Simulation summary

* ordered In0.75Al0.25As in P-43m, cubic, substitutional Na impurity at the Al site, chemically ordered alloy: r²SCAN+rVV10 sodium Bader net charge at a total defect charge of 0 0.81 e, sodium Bader net charge at a total defect charge of -2 0.79 e
* ordered PbZr0.5Ti0.5O3 in R3m, rhombohedral, Na interstitial: r2SCAN sodium Bader net charge at a total defect charge of +1 0.82 e
* PZO in Pbam, orthorhombic, substitutional Na impurity at the Zr site: r2SCAN (remark: this charge state isn't settled) sodium Bader net charge at a total defect charge of -1 0.87 e, sodium Bader net charge at a total defect charge of -3 0.86 e
* zinc-blende gallium antimonide, substitutional Na impurity at the Ga site: r²SCAN+rVV10 (remark: this charge state isn't settled) sodium Bader net charge at a total defect charge of 0 0.81 e
* B-tantala in C2/c, monoclinic, substitutional Na impurity at the Ta site: r2SCAN (remark: this charge state isn't settled) sodium Bader net charge at a total defect charge of +4 0.91 e, sodium Bader net charge at a total defect charge of 0 0.88 e, sodium Bader net charge at a total defect charge of -1 0.87 e, sodium Bader net charge at a total defect charge of -4 0.87 e
* ZrO2 in P42/nmc, Na on Zr's site: r2SCAN (remark: this charge state isn't settled) sodium Bader net charge at a total defect charge of +3 0.88 e, sodium Bader net charge at a total defect charge of -1 0.88 e, sodium Bader net charge at a total defect charge of -3 0.88 e
* GeAsSe in Pnna, orthorhombic, Na interstitial: r²SCAN+rVV10 sodium Bader net charge at a total defect charge of +1 0.84 e
* wurtzite InN in P63mc, Na on In's site: r2SCAN (remark: this charge state isn't settled) sodium Bader net charge at a total defect charge of 0 0.83 e, sodium Bader net charge at a total defect charge of -1 0.83 e